Task: estimate the r²SCAN result for InCu2SeS2 (Cc, No. 9).
Answer: V/N 20.8 Å3/atom

Q: What does PET-OMat-S (machine-learned potential) give for SnCu2Te3 (Cm, No. 8) (Cm ordering)?
A: The polycrystalline shear wave velocity is 1.454 km s⁻¹ and the ΘD (elastic) is 158.0 K.

Q: What does r²SCAN give for Re3V3Sb2 (R32, No. 155)?
A: The mass per unit volume is 13.00 g/cm³, the mean distance to the closest neighbouring atom is 2.548 Å, the unit-cell parameter a is 7.014 Å, the c-axis length is 8.586 Å and the mean distance d_avg of the 14 nearest atoms from the Re site is 2.884 Å.

Q: What does EAM (force field) give for Al5CoFe4 (P4/mmm, No. 123)?
A: The elastic constant C44 is 66.11 GPa, the ν_VRH is 0.309, the isotropic aggregate VP is 5.210 km s⁻¹, the polycrystalline shear wave velocity is 2.737 km s⁻¹ and the ΘD (elastic) is 384.4 K.

Q: What does r²SCAN give for PtAgB (P-3m1, No. 164) (uniaxially strained by -2% along [11-20]) (remark: doubtful: the cells may differ in a second way, such as a distortion that only some of them made, so their differences needn't come from the stated change)?
A: The average DOS within approximately ±0.4 eV of the Fermi level is 0.321 states/eV per atom.

Task: estimate the r²SCAN result for Y2Mn2Ga2B (C2/m) (-0.5% biaxial strain in the (100) plane).
Answer: average DOS within approximately ±0.2 eV of the Fermi level 0.569 states/eV per atom, strain energy per atom 0.550 meV per atom and mean in-plane stress σ∥ (positive = tensile) -1.081 GPa

Q: What does PET-OMat-S (machine-learned potential) give for InGa2AgSc4 (R-3m, No. 166)?
A: The polycrystalline shear modulus in the Voigt-Reuss-Hill approximation is 28.42 GPa, the modulus of elasticity (Hill average) is 75.56 GPa, the elastic constant C11 is 136.6 GPa, the elastic constant C12 is 52.24 GPa, the elastic constant C13 is 34.63 GPa and the elastic constant C33 is 148.7 GPa.

Task: estimate the r²SCAN result for Ba5Bi2O2 (P4/mmm).
Answer: hole eff. mass (directional harmonic avg.) 0.213 m_e

Task: estimate the GLLB-SC result for PbMgP2 (I-42d, No. 122) (uniaxially strained by +0.8% along [001]).
Answer: calculated minimum vertical band gap 1.278 eV

Task: estimate the PBEsol result for ZnNaKO2 (C2/m, No. 12).
Answer: calculated minimum vertical band gap 1.460 eV

Task: estimate the HSE06 result for TlAgNa2F6 (R3, No. 146) (P = 5 GPa).
Answer: unit-cell parameter a 5.771 Å, c-axis length 14.49 Å, mass per unit volume 5.628 g/cm³, mean distance to the closest neighbouring atom 2.176 Å, minimum first-shell coordination distance d_min of Tl 2.128 Å and distance from thallium to the furthest atom in its first coordination sphere 2.190 Å

Task: estimate the PBEsol+DMFT result for CoRhCaP2 (I-4m2, No. 119) ((100) in-plane biaxial strain of +1.5%).
Answer: max. long-lived d moment (PM state) 0.399 Bohr magnetons, maximum instantaneous local moment of a d shell 1.415 Bohr magnetons and effective mass enhancement 1.506

Task: estimate the Stillinger-Weber (force field) result for Cd7S2Se2Te3 (R3m, No. 160).
Answer: elastic constant C44 24.76 GPa, ν_VRH 0.274, isotropic aggregate VP 3.849 km s⁻¹, polycrystalline shear wave velocity 2.148 km s⁻¹ and ΘD (elastic) 230.8 K

Q: What does HSE06@PBE give for zinc-blende AlAs (F-43m) (-2% biaxial strain in the (001) plane)?
A: The calculated E_gap is 1.92 eV.
Measurements on unstrained AlAs (cubic, F-43m) find a band gap of 2.16 eV (indirect).

Q: What does TM give for BiCdKBr6 (P312, No. 149)?
A: The formation energy from the elements is -1.21 eV per atom.

Q: What does PBEsol give for MnZr3Sc3Sb2 (P-62m, No. 189) (P = 1 GPa)?
A: The unit-cell parameter a is 7.685 Å, the c-axis length is 3.672 Å, the mass per unit volume is 6.251 g/cm³, the mean distance to the closest neighbouring atom is 2.813 Å, the minimum first-shell coordination distance d_min of Mn is 2.591 Å and the distance from manganese to the furthest atom in its first coordination sphere is 2.591 Å.

Q: What does LDA give for PtRhLaSi2 (P4/nmm, No. 129) (remark: doubtful: it includes the strain energy of another functional's geometry)?
A: The formation energy from the elements is -1.15 eV per atom.

Q: What does PBEsol give for AlIr2Nb (Fm-3m, No. 225)?
A: The formation energy from the elements is -0.49 eV per atom.

Q: What does r²SCAN give for Ag2PbGeO4 (I222, No. 23) (P = 8 GPa)?
A: The hole eff. mass (directional harmonic avg.) is 0.865 m_e.

Q: What does LDA+SOC give for PtPd2Yb (P4/mmm, No. 123) ((001) in-plane biaxial strain of +0.8%)?
A: The average vF is 0.657 10⁵ m/s, the strain energy per atom is 1.193 meV per atom and the mean in-plane stress σ∥ (positive = tensile) is 1.594 GPa.

Task: estimate the r²SCAN result for Lu2SSe2 (Imm2).
Answer: V/N 26.5 Å3/atom

Task: estimate the PET-OMat-S (machine-learned potential) result for CaPb2NP (P4/mmm, No. 123) (remark: without LO-TO splitting).
Answer: top zone-centre optical mode 393 cm-1

Q: What does HSE06 give for PtSnTiS6 (P3m1, No. 156)?
A: The calculated E_gap is 1.03 eV.

Q: What does PET-MAD-S 1.6 (machine-learned potential) give for BiNaK2 (P6_3/mmc, No. 194)?
A: The lowest zone-center optical phonon frequency (negative if imaginary) is 33.98 cm-1.